Compound; Space group; System; Method; Remark; E_f [eV]
HfPt2S2Se4; P3m1; neutral S vacancy (next to 3 Hf), 36-atom cell, from the pure elements; MACE-MPA-0+D3(BJ) (machine-learned potential); -; 4.0
Mg₅Au₄Ge; P4/mmm, No. 123; neutral vacant Mg site (Va_Mg) (site 2 of 3), 40-atom cell, chemical potentials of the pure elements; BEEF-vdW; doubtful: it includes the strain energy of another functional's geometry; 1.3
Zn₃In₂Ge₃N₈; Cmm2, No. 35; neutral vacant In site (Va_In) (site 2 of 2), 32-atom cell, chemical potentials of the pure elements; DFT (PBEsol); -; 3.7
Y3Sc2GaN6; Cm; neutral Ga-on-Sc antisite (site 1 of 2), 36-atom cell, from the pure elements; vdW-DF2; doubtful: it includes the strain energy of another functional's geometry; 4.6
ordered Si₀.₅Ge₀.₂₅Sn₀.₂₅; I2₁2₁2₁, No. 24; neutral Si-on-Ge antisite (Si_Ge), 32-atom cell, chemical potentials of the pure elements; DFT (PBEsol); -; 0.1
CoCN₂; P6₃/mmc, No. 194; neutral C-on-N antisite (C_N), 32-atom cell, chemical potentials of the pure elements; r2SCAN meta-GGA; doubtful; 1.0
Sc₇P₃; P6₃mc, No. 186; neutral vacant Sc site (Va_Sc) (site 1 of 3), supercell of 40 atoms, under scandium-rich conditions; OFR2; doubtful: it includes the strain energy of another functional's geometry; 2.7
Hf3Zr4N7; C2/m; neutral Hf vacancy (site 1 of 2), 42-atom cell, from the pure elements; PET-OMat-S (machine-learned potential); -; 2.4
ordered Cd₀.₈Zn₀.₂Se₀.₈Te₀.₂; Cm, No. 8; neutral native Te interstitial (Teᵢ), 30-atom cell, chemical potentials of the pure elements; PET-OMAD-S (machine-learned potential); -; 1.8
Zn₇S₆Te; R3m, No. 160; neutral vacant S site (Va_S) (site 3 of 6), 42-atom cell, chemical potentials of the pure elements; SevenNet-l3i5 (machine-learned potential); -; 4.0
Ga2Al2NP3; P1; neutral Ga vacancy (next to 4 P), 32-atom cell, from the pure elements; r2SCAN+D3(BJ); -; 4.3
GaBP₂; Pmc2₁, No. 26; neutral B-on-Ga antisite (B_Ga), 32-atom cell, chemical potentials of the pure elements; MS1; doubtful: it includes the strain energy of another functional's geometry; 0.3
SrPtCuZn; R3m, No. 160; neutral native Sr interstitial (Srᵢ), 32-atom cell, chemical potentials of the pure elements; r2SCAN+SOC; doubtful: it includes the strain energy of another functional's geometry; 2.0
In₆PAs₅; R3, No. 146; neutral O interstitial (Oᵢ), 24-atom cell, chemical potentials of the pure elements; MACE-MPA-0 (machine-learned potential); -; -1.6
Ba₅SnS₆; C2/m, No. 12; neutral native Ba interstitial (Baᵢ), 36-atom cell, chemical potentials of the pure elements; HSE06 hybrid DFT; -; -0.3
Ca₆NiAs₂; P6̄2m, No. 189; neutral Ni-on-As antisite (Ni_As), 27-atom cell, chemical potentials of the pure elements; HSE06 hybrid DFT; doubtful: it includes the strain energy of another functional's geometry; 3.4
Sr₃Rh₇Cu₂; C2/m, No. 12; neutral vacant Cu site (Va_Cu), 36-atom cell, chemical potentials of the pure elements; HSE06 hybrid DFT; doubtful: it includes the strain energy of another functional's geometry; 1.2
VCoPt₁₄; P4/mmm, No. 123; neutral vacant Pt site (Va_Pt) (site 4 of 5), 32-atom cell, chemical potentials of the pure elements; MACE-MPA-0 (machine-learned potential); -; 1.3
Mg2Cd2S3Se; Cm; neutral Mg vacancy (next to 3 S and 1 Se), 32-atom cell, from the pure elements; DFT-LDA; doubtful: it includes the strain energy of another functional's geometry; 5.7
ordered CuIn₀.₇₅Al₀.₂₅O₂; P3̄m1, No. 164; neutral vacant In site (Va_In) (site 2 of 2), 48-atom cell, chemical potentials of the pure elements; r2SCAN meta-GGA; -; 6.6
Cd₅ZnSe₃Te₃; P3m1, No. 156; neutral vacant Te site (Va_Te) (site 1 of 3), 36-atom cell, chemical potentials of the pure elements; r2SCAN+D3(BJ); -; 2.5
NaLiH2S2; C2; neutral Li-on-Na antisite, 24-atom cell, from the pure elements; HSE06 hybrid DFT; -; -0.1
ordered In₀.₅Ga₀.₅P₀.₇₅As₀.₂₅; Amm2, No. 38; neutral O interstitial (Oᵢ), 32-atom cell, chemical potentials of the pure elements; HSE06 hybrid DFT; doubtful: it includes the strain energy of another functional's geometry; -1.4
KZnSb; P6̄m2, No. 187; neutral vacant K site (Va_K), 24-atom cell, chemical potentials of the pure elements; PET-OMat-S (machine-learned potential); -; 1.6
HfZr2Pt4Sb4; I-42m; neutral Zr vacancy, 33-atom cell, from the pure elements; AM05; doubtful: it includes the strain energy of another functional's geometry; 4.3
Zr₃Cr₈Al; P3m1, No. 156; neutral Al-on-Cr antisite (Al_Cr) (site 1 of 4), 36-atom cell, chemical potentials of the pure elements; DFT-LDA; doubtful: it includes the strain energy of another functional's geometry; -0.7
InGa5Al2Sb8; P1; neutral Sb vacancy (site 1 of 8), 32-atom cell, from the pure elements; SOGGA; doubtful: it includes the strain energy of another functional's geometry; 2.8
GaAlSe₃; -; neutral vacant Ga site (Va_Ga) in a sheet, 30-atom cell, chemical potentials of the pure elements; DFT (PBEsol); doubtful; 2.4
Co₃Pd; P4/mmm, No. 123; neutral vacant Co site (Va_Co) (next to 8 Co and 4 Pd), supercell of 32 atoms, under cobalt-rich conditions; r2SCAN+rVV10; doubtful: it includes the strain energy of another functional's geometry; 1.6
LuPd₂Si₂; I4/mmm, No. 139; neutral native Pd interstitial (Pdᵢ), 25-atom cell, chemical potentials of the pure elements; HSE06 hybrid DFT; doubtful: it includes the strain energy of another functional's geometry; 1.3
TaP; I4₁md, No. 109; neutral N interstitial (Nᵢ), supercell of 36 atoms, under phosphorus-rich conditions; r2SCAN+D3(BJ)-ATM+SOC; doubtful: it includes the strain energy of another functional's geometry; 1.5
Y₂Ni₄AuAs₃; P4̄m2, No. 115; neutral vacant Ni site (Va_Ni) (site 2 of 3), 30-atom cell, chemical potentials of the pure elements; r2SCAN+rVV10; -; 0.6